SnPbGa2P2As2 [Cm]; PET-MAD-S 1.6 (machine-learned potential) (remark: without LO-TO splitting); highest zone-center phonon frequency: 299 cm-1
InGa2Sb3 [I-4m2, #119]; DFT (LDA); volume: 29.7 Å³/atom
AlGaN2 [P3m1, #156], -1.5% [1-100] uniaxial strain, lateral dimensions fixed; PBE0@PBE; calculated smallest direct gap: 4.691 eV
LaYSc2O6 [P4/mmm]; PW91; calculated band gap: 2.61 eV